Within LAK on r²SCAN geometries, an O atom (neighbours Ga at 1.90 Å (which has 3 O), Ga at 1.91 Å (5 O), In at 2.14 Å (6 O); 2.98 Å from the defect) at an O vacancy holding one H (charge -1; as H on metal; the missing O was bonded to 3 Ga; nearest metals Ga at 1.9 Å, Ga at 2.2 Å, Ga at 2.5 Å, Ga at 2.5 Å and Ga at 2.9 Å) in amorphous In-Ga oxide (In:Ga = 1:2) (remark: such values missed their lab check; a learned potential made the glass; metals trap two of the electrons, and in HSE06 such forms are almost never as stable as charge +1; includes a lasting rearrangement of the glass) is found to have a C_Q (e²qQ/h) of ¹⁷O of 5.30 MHz and an asymmetry parameter η of the electric field gradient tensor of 0.29.
Within LAK on r²SCAN geometries, an O atom (bonded to 2 In and 2 Zn; 2.88 Å from the defect) at an O vacancy (charge +2; the missing O was bonded to 1 In and 3 Zn; nearest metals Zn at 2.1 Å, Zn at 2.3 Å, In at 2.6 Å, Zn at 2.9 Å and Zn at 2.9 Å) in amorphous oxide of In and Zn in the atomic ratio 1:2 (remark: such values missed their lab check; a learned potential made the glass; the sign means little, as η is near 1) is found to have a C_Q (e²qQ/h) of ¹⁷O of 1.83 MHz.
Within r2SCAN meta-GGA, an O atom (bonded to 3 Ga; 3.33 Å from the defect) at interstitial H (charge +1; as a hydroxyl; nearest metals Ga at 2.4 Å, Zn at 2.5 Å, Ga at 2.6 Å, Ga at 3.0 Å and Ga at 3.1 Å) in amorphous oxide of Ga and Zn in the atomic ratio 2:1 (remark: such values missed their lab check; a learned potential made the glass) is found to have a C_Q (e²qQ/h) of ¹⁷O of 6.06 MHz and an asymmetry parameter η of the electric field gradient tensor of 0.51.
Within r2SCAN meta-GGA, an O atom (bonded to 1 In and 2 Ga; 2.91 Å from the defect) at an O vacancy holding one H (charge +1; as H on metal; the missing O was bonded to 1 In, 1 Ga and 1 Zn; nearest metals Ga at 1.9 Å, Zn at 1.9 Å, In at 2.2 Å, Ga at 3.5 Å and Ga at 3.5 Å) in amorphous phase of InGaZnO4 (3 K/ps quench) (remark: such values missed their lab check; a learned potential made the glass) is found to have a C_Q (e²qQ/h) of ¹⁷O of 5.50 MHz and an asymmetry parameter η of the electric field gradient tensor of 0.27.